First-principles data

YAu4Bi (F-43m) | DFT (r2SCAN) | optical absorption per unit volume of a small spherical particle in water between 400 and 700 nm 12 μm²/μm³ | optical absorption per unit volume of a small spherical particle in water between 700 and 1350 nm 3.2 μm²/μm³
Sc2RhPtGa4 (Amm2) | DFT (r2SCAN) | modulus of elasticity in shear 47.5 GPa | Young modulus 127 GPa | Poisson's ratio ν 0.33 | ρ_calc 8.29 g/cm3 | B 125 GPa | universal anisotropy index (5G_V/GR + KV/KR − 6) 1.1
Sc4RhIr2 (R-3m) | DFT (r2SCAN) | absorptive part of the interband relative permittivity at 3 eV 10 | absorptive part of the interband relative permittivity at 5 eV 12
Cs2ZnMnCl6 (Fm-3m) | hybrid DFT (HSE06) | computed smallest direct band-gap energy Eg,dir 3.41 eV
MnPdPt4As (P4/mmm) | DFT (r2SCAN) | As quadrupolar coupling magnitude 19.9 MHz | highest ν_NQR(As) 9.97 MHz
Na4BeH6 (Cc) | r²SCAN shifted to the HSE06 gap | long-wavelength refractive index 1.57 | ion-clamped dielectric constant 2.46 | refractive index at 589 nm 1.60 | optical anisotropy Δn in the long-wavelength limit 0.007 | optical anisotropy Δn (589 nm) 0.007 | Abbe number Vd 23
β-Sn (I41/amd) | DFT (r2SCAN) | plasma frequency 9.14 eV | vF,rms 14.3 ×10⁵ m/s | ρ0λ product 8.71 ×10⁻¹⁶ Ω m² | ħω_p,min 8.46 eV | highest plasma frequency ωp in any direction 9.47 eV | product of bulk resistivity and mean free path (ρ0λ) along the optimal axis 8.32 ×10⁻¹⁶ Ω m²
C18H16N2PtS2 (Cc) | r²SCAN+rVV10 | computed smallest direct band-gap energy Eg,dir 2.14 eV | computed fundamental gap including spin–orbit effects 2.03 eV
Sr2GaAlTe5 (Cmc21) | r²SCAN+rVV10 | splitting of the top two valence bands 0.01 eV
Cs2MoCl6 (Fm-3m) | r²SCAN+U+rVV10 | VBM offset between the two spin channels 0.66 eV | E_CBM(opposite spin) − E_CBM 1.17 eV
Mg5Cu4 (C2/m) | DFT (r2SCAN) | density of states at the Fermi energy 0.24 per eV per atom
Sc3Ni4Si4 (Immm) | DFT (r2SCAN) | stiffness coefficient c11 268 GPa | stiffness coefficient c12 89.6 GPa | stiffness coefficient c13 90.3 GPa | stiffness coefficient c22 303 GPa | stiffness coefficient c23 65.6 GPa | stiffness coefficient c33 300 GPa